DFT results

HfMoB2 (Amm2) | r2SCAN | phonon-limited resistivity at 300 K 16 μΩ cm
Zr3NbGa2C2 (P3m1, No. 156) | r2SCAN | phonon-limited resistivity at 300 K 48 μΩ cm
Sc3LaAl8 (P3m1, No. 156) | r2SCAN | phonon-limited resistivity at 300 K 32 μΩ cm
Si2CGe (Pmm2, No. 25), -1.5% uniaxial strain along [010] | PBEsol (remark: doubtful: the k-mesh, or the interpolation on it, may be too coarse) | phonon-limited resistivity at 300 K 56 μΩ cm
PdAg3 (Pm-3m, No. 221) | PBEsol | phonon-limited resistivity at 300 K 2 μΩ cm
Hf2PdN (R3m, No. 160) | PBEsol | phonon-limited resistivity at 300 K 46 μΩ cm
Mo3Rh5 (Amm2, No. 38) | PBEsol | phonon-limited resistivity at 300 K 28 μΩ cm
IrCuAl2 (Fm-3m, No. 225) | r2SCAN | phonon-limited resistivity at 300 K 12 μΩ cm
Ti3B4 (Immm) | PBEsol | phonon-limited resistivity at 300 K 13 μΩ cm
PdWP2 (P6_3/mmc, No. 194) | r2SCAN | phonon-limited resistivity at 300 K 45 μΩ cm
YIn (Pm-3m, No. 221), on the lattice of YAg | r2SCAN | phonon-limited resistivity at 300 K 28 μΩ cm
SrMgZnSi2 (I-4m2, No. 119) | PBEsol | phonon-limited resistivity at 300 K 39 μΩ cm
L12 Pt3Cd | PBEsol | phonon-limited resistivity at 300 K 12 μΩ cm
TiAl2 (P2/m, No. 10) | r2SCAN | phonon-limited resistivity at 300 K 19 μΩ cm
Hf2InB2 (Cmmm, No. 65), on the lattice of Ti2InB2 | r2SCAN | phonon-limited resistivity at 300 K 15 μΩ cm
fcc Ir (Fm-3m), +1.6% uniaxial strain along [110] | r2SCAN | phonon-limited resistivity at 300 K 5 μΩ cm; vs lab value: unstrained Ir (Fm-3m): resistivity = 5.29 μΩ cm (electrical conductivity)
VCu (P2_1/m, No. 11) | PBEsol | phonon-limited resistivity at 300 K 25 μΩ cm
Ca2Ni3P4 (P-4m2, No. 115) | PBEsol | phonon-limited resistivity at 300 K 23 μΩ cm
Ba2Zn3 (P-3m1, No. 164) | PBEsol | phonon-limited resistivity at 300 K 56 μΩ cm
W2MoSi (P4_2/mmc, No. 131) | r2SCAN | phonon-limited resistivity at 300 K 14 μΩ cm
ZrNiSi (P6_3mc, No. 186), on the lattice of TiNiSi | PBEsol | phonon-limited resistivity at 300 K 29 μΩ cm
VTaNb (I4mm, No. 107) | r2SCAN | phonon-limited resistivity at 300 K 34 μΩ cm
YZrAs (P4/nmm, No. 129) | r2SCAN | phonon-limited resistivity at 300 K 44 μΩ cm
NiCu (I4_1/amd, No. 141) | PBEsol | phonon-limited resistivity at 300 K 6 μΩ cm